Calculated properties

β-Si3N4(0001) with 6.0 OH and 6.0 NH per nm², band of the symmetric C-H stretch of CH3 bonded to N (6 modes per cell) at the reacting site after the step O-H* + Hf(NMe2)4 → O-Hf(NMe2)3* + HNMe2, 1.5 nm² cell by PBEsol (remark: not checked against measurements; the product may have lower forms; rough, from few k-points) -> IR intensity per cell summed over both in-plane directions 460 km/mol
amorphous In-Ga-O with In:Ga = 1:2, O atom (bonded to 1 In and 2 Ga; 2.40 Å from the defect) at interstitial H (charge +1; as a hydroxyl; nearest metals Ga at 2.5 Å, In at 2.6 Å, Ga at 2.6 Å, In at 2.7 Å and In at 2.9 Å) by r2SCAN (remark: such values missed their lab check; a learned potential made the glass) -> C_Q(¹⁷O) 4.36 MHz, ηQ 0.41
the gas-phase silylation MoCl5 + Si2Cl6 → Mo(SiCl3)Cl4 + SiCl4 by PBE0-D3(BJ)//ωB97X-D3(BJ) (remark: not checked against measurements; an atom bridges the metal and another atom in the product) -> reaction enthalpy ΔHr (298 K) -38.9 kJ/mol
amorphous Ga-Zn-O with Ga:Zn = 1:5, O atom (neighbours Zn at 1.93 Å (which has 4 O), Zn at 1.95 Å (3 O), Ga at 1.96 Å (4 O), Zn at 1.97 Å (4 O); 2.86 Å from the defect) at an O vacancy (charge +2; the missing O was bonded to 4 Zn; nearest metals Zn at 2.4 Å, Zn at 2.5 Å, Zn at 2.5 Å, Zn at 2.7 Å and Zn at 3.6 Å), broadening width 1 eV, energies corrected to reproduce the experimental peak in ZnO by LAK with a full core hole on r2SCAN geometries (remark: such values missed their lab check; a learned potential made the glass) -> position of the 5th of 5 absorption peaks at the O K edge 546.7 eV
polar orthorhombic (Pca21) Hf0.5Zr0.5O2, clamped to the polar phase's (101) plane at +2% biaxial strain, in its own lowest orientation, one quasi-random Hf16Zr16O64 cell by r2SCAN+rVV10 -> mean net Bader charge of Hf 2.74 e, mean net Bader charge of Zr 2.69 e, mean net Bader charge of O -1.36 e
second intermediate in the aqueous cleavage of the Si-N bond of Si(CH3)(NH2)2-NHSiH3 (a cluster model of SiCN) by HF with HCl, 3 further explicit waters, etchant at 1 mol/L, its parts already together, associative path; at this point: adduct by B3LYP-D4/C-PCM -> r(Si–N_leaving) 1.781 Å, new-bond length d(Si–F) 1.733 Å, ∠(new bond, bond to LG) 90 °
Co diffusion in bulk Rh by r2SCAN (remark: this method missed its lab check) -> excess energy of Co on a substitutional site over the most favorable Co configuration there 0.00 eV, energy of the Co_Rh–V_Rh pair relative to the most stable Co state there 1.79 eV
gaseous Si(NsBu2), name: (di-sec-butylamido)silicon by binary-encounter-Bethe (BEB) theory on Hartree-Fock orbitals with an ωB97M-V threshold (remark: this method missed its lab check) -> peak electron-impact total ionization cross section (TICS) 26.7 Å²
gas-phase reaction W(OH)2Cl3 + H2O → W(OH)3Cl2 + HCl by ωB97M-V//ωB97X-D3(BJ) -> Eckart tunnelling correction κ for the highest-energy TS at 100 °C 1.1, Eckart tunnelling correction κ for the highest-energy TS at 200 °C 1.1, Eckart tunnelling correction κ for the highest-energy TS at 300 °C 1.1, Eckart tunnelling correction κ for the highest-energy TS at 400 °C 1
α-quartz silica, Al substituting for Si adjacent to F at an interstitial site, total spin moment of 1 μB in the +1 charge state and 0 μB in the 0 charge state by r2SCAN (remark: the same atoms are lower as another defect; one charge would lose its carrier to a band; depends on the cell's size; this method missed its lab check) -> trap level Et − Ev (+1/0) -0.18 eV, trap depth Ec − Et (+1/0) 6.79 eV
amorphous In-Ga-Zn oxide (In:Ga:Zn = 1:4:1), O atom (bonded to 1 In and 2 Ga; 2.99 Å from the defect) at an O vacancy (charge 0; the missing O was bonded to 3 Ga and 1 Zn; nearest metals Ga at 1.4 Å, Ga at 1.8 Å, Ga at 2.4 Å, Zn at 2.5 Å and Ga at 3.7 Å) by HSE06 on r2SCAN geometries (remark: such values missed their lab check; a learned potential made the glass) -> C_Q(¹⁷O) 5.73 MHz
cubic yttrium oxide, Bi substituting for Y, charge 0, on the Y site with 6 O at 2.28 Å, atom: Y with 6 O at 2.28 to 2.29 Å, 5.3 Å from the defect by r2SCAN ΔSCF (remark: such values missed their lab check, which had only other elements) -> Y 3d XPS chemical shift vs. the equivalent site in the defect-free crystal -0.03 eV, Y 3d core-level binding energy shift relative to the average over Y sites in the perfect crystal 0.05 eV, initial-state Y 3d binding-energy shift with respect to the corresponding site in the pristine crystal -0.03 eV, ΔEB(Y 3d) due to final-state effects (vs. the same site in the pristine host) 0.00 eV
antipolar Pbca phase of Hf0.5Zr0.5O2 with 6.25% cation-site Al and 3.12% anion-site Cl substitution, stress-free, Hf15Zr15Al2O62Cl2 SQS supercell, one configuration by PBEsol (remark: not checked against measurements) -> theoretical bandgap energy (counting any defect levels) 3.75 eV
boron nitride (BN), primary B recoil, h-BN structure, bonded to 3 N, 192-atom cell, 0 K, r2SCAN+rVV10 lattice parameters, PKA direction [0.82 0.18 -1 0.92] in four-index notation, 69° off-bond, 0.7 Å impact parameter on the B atom 4.3 Å ahead, individual trajectory, recoil energy 35.7 eV by r2SCAN molecular dynamics -> excess potential energy over the defect-free crystal at t = 256.26 fs 18.99 eV
diffusion of the pair of substitutional As and a vacancy on Si sites along the Σ11 (113)[1-10] symmetric tilt grain boundary in fluorite NiSi2 by r2SCAN (remark: not checked against measurements) -> energy barrier to migration along [1-10] 1.61 eV, energy barrier to migration along [33-2] 2.39 eV, excess migration barrier over bulk for the easiest direction 0.13 eV, migration barrier in the easiest direction minus the bulk's, plus the segregation energy -0.68 eV
gas-phase protolytic ligand exchange between WBr5 and (CH3)3CNH2 forming W((CH3)3CNH)Br4 and HBr by ωB97M-V//ωB97X-D3(BJ) (remark: this method missed its lab check on transition metals' reaction enthalpies; strong spin-orbit coupling is left out) -> reaction enthalpy ΔHr (298 K) -25.3 kJ/mol, Gibbs free energy of reaction at 100 °C and 1 bar -15.2 kJ/mol, Gibbs free energy of reaction at 200 °C and 1 bar -12.1 kJ/mol, Gibbs free energy of reaction at 300 °C and 1 bar -9.0 kJ/mol, Gibbs free energy of reaction at 400 °C and 1 bar -6.0 kJ/mol